Calculated properties

formula  space group  case  theory  remark  E_vac − E_CBM [eV]
CoGa2F9  C2/m, #12  (110)-oriented surface, terminated by a half-occupied layer of F over GaF, from the bulk band edges  HSE06  -  8.14
SrEr2S4  Pnma  (001) surface, ending in S over S and Sr, from the bulk band edges  r2SCAN  4f levels left out  3.81
BaCa(BO3)F  Cm, #8  (010)-oriented surface, terminated by O over CaF, from the bulk band edges  r2SCAN  -  1.28
BaCa6O(PO4)4  R-3m, #166  (01-12)-oriented surface, terminated by a half-occupied layer of BaO over 2 O, from the bulk band edges  r2SCAN  -  -0.02
Ag3SnP7  P21/m, #11  (010)-oriented surface, terminated by AgSnP over Ag, from the bulk band edges  r2SCAN  -  3.82
Na3SbO4  P2/c, #13  (011)-oriented surface, terminated by O over 2 Na, from the bulk band edges  HSE06  -  1.87
Ca2Bi2O5  P-1, #2  (100)-oriented surface, terminated by Bi over O, from the bulk band edges  r2SCAN  -  1.46
Mg2ZrO4  C2/m, #12  (20-1)-oriented surface, terminated by O over Mg, from the bulk band edges  r2SCAN  -  1.44
SiAs4Se8  F-43m, #216  (311)-oriented surface, terminated by As over a half-occupied layer of Se and As, from the bulk band edges  HSE06  -  4.23
CeSc3(BO3)4  R32, #155  (01-12)-oriented surface, terminated by a half-occupied layer of O over ScB, a half-occupied layer of O and O, from the bulk band edges  HSE06  -  1.09
YTaO4  P21/c, #14  (010)-oriented surface, terminated by O over O and YTa, from the bulk band edges  HSE06  -  4.03
BiRuO5  P1  (001) surface, ending in O over O and O, from the bulk band edges  r2SCAN+rVV10  -  6.64